DFT results

formula, space group, system, functional, result
FeLi3N2, Ibam, transition: Néel, r2SCAN linear response, molecular-field Néel point from a linear-response calculation 2690 K; Weiss temperature from linear-response exchange parameters -3264 K; linear-response magnon bandwidth W 326 meV; magnon velocity v_m calculated by the linear-response method 120.1 km/s
FeMnCeB6, Imm2, transition: Néel, r2SCAN linear response, molecular-field Néel point from a linear-response calculation 1253 K; Weiss temperature from linear-response exchange parameters 479 K; linear-response magnon bandwidth W 766 meV; magnon velocity v_m calculated by the linear-response method 62.4 km/s
NiFe2F8, C2, transition: Néel, r2SCAN+U linear response, molecular-field Néel point from a linear-response calculation 450 K
orthorhombic TcSrO3, -, transition: Néel, r2SCAN linear response, molecular-field Néel point from a linear-response calculation 1064 K; Weiss temperature from linear-response exchange parameters -942 K; linear-response magnon bandwidth W 218 meV; magnon velocity v_m calculated by the linear-response method 77.8 km/s
CoO, C2/m, -, r2SCAN linear response, molecular-field Néel point from a linear-response calculation 504 K
Fe2O5P, I41md, transition: Néel, r2SCAN+U linear response, molecular-field Néel point from a linear-response calculation 725 K; Weiss temperature from linear-response exchange parameters 302 K; linear-response magnon bandwidth W 144 meV; magnon velocity v_m calculated by the linear-response method 11.8 km/s
CuCaO2, P4/mmm, transition: Néel, r2SCAN+U linear response, molecular-field Néel point from a linear-response calculation 500 K; Weiss temperature from linear-response exchange parameters -413 K; linear-response magnon bandwidth W 501 meV; magnon velocity v_m calculated by the linear-response method 166.2 km/s